Relaxed structures from a DFT study of the reaction Ir(acac)(CO)2* → Ir(CH3C(O)CC(CH3)O)(CO)2* + H* on Ir(111) precovered with 5.6 NH per nm²

They can include metastable forms and reference structures, such as a clean host or a free molecule. Learned potentials proposed many of the starting structures, and made any amorphous part.

A slab (H9Ir150N9), relaxed in rev-vdW-DF2 with the first 100 atoms held:
168
Lattice="13.643 0 0 -6.8215 11.8152 0 0 0 30" pbc="T T F"
Ir 1.364 0.788 6
Ir 4.093 0.788 6
Ir 6.821 0.788 6
Ir 9.55 0.788 6
Ir 12.279 0.788 6
Ir 0 3.151 6
Ir 2.729 3.151 6
Ir 5.457 3.151 6
Ir 8.186 3.151 6
Ir 10.914 3.151 6
Ir -1.364 5.514 6
Ir 1.364 5.514 6
Ir 4.093 5.514 6
Ir 6.822 5.514 6
Ir 9.55 5.514 6
Ir -2.729 7.877 6
Ir 0 7.877 6
Ir 2.729 7.877 6
Ir 5.457 7.877 6
Ir 8.186 7.877 6
Ir -4.093 10.24 6
Ir -1.364 10.24 6
Ir 1.364 10.24 6
Ir 4.093 10.24 6
Ir 6.822 10.24 6
Ir 0 0 8.228
Ir 2.729 0 8.228
Ir 5.457 0 8.228
Ir 8.186 0 8.228
Ir 10.914 0 8.228
Ir -1.364 2.363 8.228
Ir 1.364 2.363 8.228
Ir 4.093 2.363 8.228
Ir 6.822 2.363 8.228
Ir 9.55 2.363 8.228
Ir -2.729 4.726 8.228
Ir 0 4.726 8.228
Ir 2.729 4.726 8.228
Ir 5.457 4.726 8.228
Ir 8.186 4.726 8.228
Ir -4.093 7.089 8.228
Ir -1.364 7.089 8.228
Ir 1.364 7.089 8.228
Ir 4.093 7.089 8.228
Ir 6.821 7.089 8.228
Ir -5.457 9.452 8.228
Ir -2.729 9.452 8.228
Ir 0 9.452 8.228
Ir 2.729 9.452 8.228
Ir 5.457 9.452 8.228
Ir 0 1.575 10.456
Ir 2.729 1.575 10.456
Ir 5.457 1.575 10.456
Ir 8.186 1.575 10.456
Ir 10.914 1.575 10.456
Ir -1.364 3.938 10.456
Ir 1.364 3.938 10.456
Ir 4.093 3.938 10.456
Ir 6.822 3.938 10.456
Ir 9.55 3.938 10.456
Ir -2.729 6.301 10.456
Ir 0 6.301 10.456
Ir 2.729 6.301 10.456
Ir 5.457 6.301 10.456
Ir 8.186 6.301 10.456
Ir -4.093 8.665 10.456
Ir -1.364 8.665 10.456
Ir 1.364 8.665 10.456
Ir 4.093 8.665 10.456
Ir 6.821 8.665 10.456
Ir -5.457 11.027 10.456
Ir -2.729 11.027 10.456
Ir 0 11.027 10.456
Ir 2.729 11.027 10.456
Ir 5.457 11.027 10.456
Ir 1.364 0.788 12.684
Ir 4.093 0.788 12.684
Ir 6.821 0.788 12.684
Ir 9.55 0.788 12.684
Ir 12.279 0.788 12.684
Ir 0 3.151 12.684
Ir 2.729 3.151 12.684
Ir 5.457 3.151 12.684
Ir 8.186 3.151 12.684
Ir 10.914 3.151 12.684
Ir -1.364 5.514 12.684
Ir 1.364 5.514 12.684
Ir 4.093 5.514 12.684
Ir 6.822 5.514 12.684
Ir 9.55 5.514 12.684
Ir -2.729 7.877 12.684
Ir 0 7.877 12.684
Ir 2.729 7.877 12.684
Ir 5.457 7.877 12.684
Ir 8.186 7.877 12.684
Ir -4.093 10.24 12.684
Ir -1.364 10.24 12.684
Ir 1.364 10.24 12.684
Ir 4.093 10.24 12.684
Ir 6.822 10.24 12.684
Ir 13.637 0 14.92
Ir 1.363 2.37 14.879
Ir 4.091 2.373 14.898
Ir 6.814 2.39 14.912
Ir 9.553 2.364 14.904
Ir 12.27 2.371 14.92
Ir 0.001 4.738 14.92
Ir 2.727 4.733 14.922
Ir 5.459 4.731 14.87
Ir 8.184 4.737 14.883
Ir 10.918 4.713 14.911
Ir -4.09 7.087 14.924
Ir -1.369 7.089 14.874
Ir 1.353 7.077 14.908
Ir 4.096 7.085 14.891
Ir 6.827 7.093 14.945
Ir -2.73 9.441 14.906
Ir 0.008 9.438 14.901
Ir -5.455 9.453 14.881
Ir 2.729 9.453 14.917
Ir 5.459 9.453 14.938
Ir -4.107 11.806 14.9
Ir -1.369 11.81 14.885
Ir 1.371 11.808 14.889
Ir 4.098 11.812 14.88
Ir 2.773 1.53 17.072
Ir 5.448 1.534 17.075
Ir 8.134 1.545 17.058
Ir 0.036 1.599 17.109
Ir 10.882 1.581 17.136
Ir 4.039 3.896 17.139
Ir 9.535 3.891 17.111
Ir -2.716 6.294 17.1
Ir 2.693 6.261 17.15
Ir 5.432 6.285 17.131
Ir 4.089 8.613 17.11
Ir -1.401 8.744 17.147
Ir -2.756 11.012 17.059
Ir 2.688 11.048 17.138
Ir -0.002 11.068 17.068
Ir 1.419 3.943 17.175
Ir 8.202 6.277 17.201
Ir -4.005 8.666 17.167
Ir 5.428 11.045 17.202
Ir -5.425 11.089 17.153
Ir -1.417 3.881 17.276
Ir 6.799 3.86 17.28
Ir 0.007 6.296 17.297
Ir 6.779 8.647 17.287
Ir 1.375 8.744 17.262
N 10.831 0.036 18.427
N 0.083 3.103 18.427
N 5.341 4.725 18.413
N 8.266 4.665 18.445
N 2.787 7.832 18.429
N 8.273 7.883 18.423
N -0.078 7.985 18.434
N 6.86 10.326 18.43
N -1.466 5.519 18.455
H 5.313 4.713 19.437
H 8.286 7.876 19.448
H 10.818 0.047 19.452
H 0.09 3.085 19.451
H 8.287 4.666 19.471
H -1.485 5.535 19.48
H 2.791 7.84 19.453
H -0.085 8.01 19.459
H 6.856 10.348 19.455
